DFT results

| Crystal | Symmetry | Method | Shear modulus μ [GPa] | Young's modulus (Y) [GPa] | Poisson's ratio | D_calc [g cm⁻³] | Hydrostatic bulk modulus [GPa] | Universal elastic anisotropy (A_U) |
|---|---|---|---|---|---|---|---|---|
| Sc6Rh5Ag | Immm | DFT (r2SCAN) | 40.7 | 111 | 0.36 | 7.24 | 137 | 0.94 |